According to rev-vdW-DF2, Sc<sub>2</sub>Ge<sub>2</sub>Te<sub>5</sub> in No. 164 (+1.2% (0001) biaxial strain) has an energy relative to the unstrained cell of 1.988 meV/atom and a mean in-plane stress, positive in tension of 0.954 GPa.
According to PET-OMat-S (machine-learned potential), Ta<sub>2</sub>Nb<sub>4</sub>CN<sub>2</sub> in No. 5 (uniaxially strained by +1% along [001]) has an energy relative to the unstrained cell of 1.078 meV/atom and a uniaxial stress, positive in tension of 2.497 GPa.
At the PET-OMat-S (machine-learned potential) level, Mn<sub>2</sub>FeCo in No. 71 (+2.4% (001) biaxial strain, out-of-plane dimension fixed) shows an energy relative to the unstrained cell of 13.40 meV/atom and a mean in-plane stress, positive in tension of 7.186 GPa.
At the DFT-PBEsol level, CdSiN2 in R3m (+1% biaxial strain in the (0001) plane, other dimensions held) shows an energy relative to the unstrained cell of 2.228 meV/atom and a mean in-plane stress, positive in tension of 3.052 GPa.